When the point defect Pd_{Ru} (next to 8 Ru and 4 Ti) in Ru₆TaTi (#123) (1 in 24) is calculated with LDA, the density of states within about 0.4 eV of the Fermi energy is 1.148 states/eV per atom. When BaSr2Ca3 (P4/mmm) is calculated with r²SCAN, the density of states within about 0.4 eV of the Fermi energy is 1.407 states/eV per atom. We ran OFR2 on the neutral point defect V_{Nb} in Co₃CuNb₂ (#166) (24-atom cell) and found that its density of states within about 0.4 eV of the Fermi energy is 1.237 states/eV per atom, its spin polarization ratio near the Fermi energy is -12.84 %, its M_tot per cell is 11.39 μB and its maximum local spin moment is 0.958 μB. We ran optB88-vdW on the point defect Sn_{Si} in Fe3C-type Pt₃Si (1 in 8) and found that its density of states within about 0.4 eV of the Fermi energy is 0.323 states/eV per atom. We ran LDA on the neutral point defect Se_{Pd} in Pd₂Se₃ (#167) (30-atom cell) and found that its density of states within about 0.4 eV of the Fermi energy is 0.517 states/eV per atom. When the neutral point defect V_{S} (site 4 of 4) in Mo₂S₈WZr (#187) (36-atom cell) is calculated with GFN1-xTB (tight binding) (remark: doubtful: it relaxed to a cell whose proportions differ from the given one's by over 8%), the density of states within about 0.4 eV of the Fermi energy is 0.348 states/eV per atom. We ran HSE06 on Te substituting for S (5-fold site) in Sc3S4 (P-1) (1 in 16) and found that its density of states within about 0.4 eV of the Fermi energy is 0.250 states/eV per atom. We ran LDA on the point defect Ag_{Rh} in In₃Rh₂Sc₃ (#189) (1 in 6) and found that its density of states within about 0.4 eV of the Fermi energy is 0.611 states/eV per atom. When the neutral point defect V_{Ir} (next to 6 La and 3 Sb) in IrLaSb (#157) (27-atom cell) is calculated with PBEsol, the density of states within about 0.4 eV of the Fermi energy is 0.499 states/eV per atom. We ran r2SCAN-L on a neutral V vacancy in VWCr2 (P4/mmm) (32-atom cell) and found that its density of states within about 0.4 eV of the Fermi energy is 0.848 states/eV per atom. When UNi2As2 (Cmme) is calculated with PBEsol, the density of states within about 0.4 eV of the Fermi energy is 1.486 states/eV per atom, the spin polarization ratio near the Fermi energy is 66.78 % and the maximum local spin moment is 1.986 μB. We ran PBEsol on the point defect Sb_{Sn} in Cu₇Sn (#225) (1 in 4) and found that its density of states within about 0.4 eV of the Fermi energy is 0.308 states/eV per atom.